When strontium palladium antimonide (Sr2Pd6Sb3) in #189 is calculated with DFT-r2SCAN, the N(EF) including spin-orbit coupling is 0.23 per eV per atom. When Sc2Pt9Bi in P4/mmm is calculated with DFT-r2SCAN, the N(EF) including spin-orbit coupling is 0.47 per eV per atom.